Be₂Mg₃Se₂Te₃ in R3m, #160, +2% (0001) biaxial strain, out-of-plane dimension fixed
functional: r2SCAN meta-GGA
direction-averaged hole mass mh (harmonic mean): 0.511 m_e
strain energy per atom: 6.661 meV per atom
average in-plane stress (tensile positive): 1.958 GPa

Sc₂FeAl₄Ge₂ in I4/mmm, #139
functional: DFT (PBEsol)
K0: 102 GPa

SiH₂Br₂ in C2/c, #15
functional: TASK
calculated electronic band gap: 6.7 eV

In3Ga2NSb4 in Imm2
functional: PET-MAD-S 1.6 (machine-learned potential)
remark: without LO-TO splitting
highest Γ-point phonon frequency: 346 cm-1